Simulation summary

compound	symmetry	functional	result
trigonal Ra3Ni2H12	P-3m1, trigonal	DFT-r2SCAN	mean Bader basin volume (Ra) 31.0 Å³; mean Bader basin volume (Ni) 11.4 Å³; mean Bader basin volume (H) 9.5 Å³
Mg4NiBi	C2/c	DFT-r2SCAN	resistivity times mean free path along worst axis 40.8 ×10⁻¹⁶ Ω m²
NpAm2N4	Pbam	DFT-r2SCAN	net moment 0.0 μB/atom
orthorhombic Na2ZnSn2S6	Fdd2, orthorhombic	r2SCAN+rVV10	field gradient Vzz (Na) 1.12 ×10²¹ V/m²; field gradient's asymmetry (Na) 0.31; quadrupole coupling size (Na) 2.82 MHz; highest NQR line (Na) 1.43 MHz; field gradient Vzz (Zn) -0.75 ×10²¹ V/m²; field gradient's asymmetry (Zn) 0.98
AuSbBr4	C2/c	r2SCAN+rVV10	mean Bader charge (Au) 0.20 e; mean Bader charge (Sb) 1.40 e; mean Bader charge (Br) -0.40 e
CeNF	P4/nmm	DFT-r2SCAN	mean electron mass 15.00 m_e
orthorhombic Y3GaTe6	Cmc21, orthorhombic	r2SCAN+rVV10	energy of formation -1.3 eV/atom
tetragonal (NH4)4HgBr6	P4/mnc, tetragonal	r2SCAN+rVV10 shifted to the HSE06 gap	refractive index at long wavelengths 1.83; electronic permittivity 3.35; refractive index at 589 nm 1.88; birefringence at long wavelengths 0.098; birefringence at 589 nm 0.112; Abbe number 21